Computed values

crystal & symmetry & case & method & volume per atom [A^3/atom] \\
\hline
Ti$_{3}$Ir$_{2}$AuGa$_{2}$Al & Amm2 & - & r2SCAN+SOC & 15.4 \\
In$_{3}$NAs$_{2}$ & P3m1 & uniaxial strain ε = +3% along [0001] & SevenNet-0 (machine-learned potential) & 25.0 \\
Ga2Al2PSbAs2 & Fmm2 & - & PET-OMat-S (machine-learned potential) & 24.4 \\
Li$_{2}$BiSbSe$_{4}$ & P2/m & - & SCAN0 & 23.2 \\
TiMnTe$_{4}$ & P$\bar{3}$m1 & P = 0.5 GPa & rVV10 & 26.9 \\
titanium orthosilicate & Cmmm & - & PET-OMAD-S (machine-learned potential) & 9.1 \\
Sn2GeSeS2 & Cm & - & DFT (LDA) & 22.7 \\
Sc$_{2}$CoAg & P4/mmm & P = 3 GPa & MACE-MPA-0 (machine-learned potential) & 17.2 \\
ordered Sc$_{0.5}$In$_{0.5}$N & R$\bar{3}$m & - & DFT-PBEsol & 11.9 \\
ordered GeS$_{0.5}$Se$_{1.5}$ & P$\bar{1}$ & - & r2SCAN+rVV10 & 22.7 \\
Ba$_{2}$CoO$_{3}$ & Immm & - & DFT-PBEsol & 16.1 \\
PH$_{2}$F$_{3}$ & Cmcm & P = 2 GPa & PBEsol+D3 & 9.5 \\